{"formula": "O8Ti2VW", "sg": "Pm, no. 6", "xc": "PET-OMat-S (machine-learned potential)", "lowest optical-branch frequency at the BZ center (negative for an imaginary mode) [cm⁻¹]": 18.09}
{"formula": "ordered Si2.5Ge0.5N4", "sg": "Pm, no. 6", "case": "-1.5% biaxial strain in the (001) plane", "xc": "PBE", "average volume per atom [Å^3/atom]": 10.7}
{"formula": "Sn2GeSi5", "sg": "Pmm2", "xc": "PBE", "remark": "doubtful: the gap is so narrow that the bands may be crossed or inverted", "calculated E_g^dir [eV]": 0.333}
{"formula": "MgS2Sn", "case": "free-standing 2D crystal, +4% uniaxial strain along a shortest lattice vector, other dimensions held", "xc": "r2SCAN", "effective mass of electrons [m₀]": 0.31}
{"formula": "Bi5SbTe9", "case": "free-standing 2D crystal, +0.5% biaxial strain in its plane", "xc": "PBEsol", "remark": "doubtful", "harmonic mean of the directional hole effective masses [m₀]": 1.038}
{"formula": "MoReSe4", "case": "free-standing 2D crystal", "xc": "LDA", "E_vac − E_F [eV]": 4.60}
{"formula": "Cr2N2NbW", "sg": "P4mm, no. 99", "xc": "PET-OMat-S (machine-learned potential)", "remark": "without LO-TO splitting", "maximum zone-center phonon frequency (no LO-TO splitting) [cm⁻¹]": 587}
{"formula": "BiInO2Te", "sg": "I4mm", "xc": "PBE", "average volume per atom [Å^3/atom]": 20.0}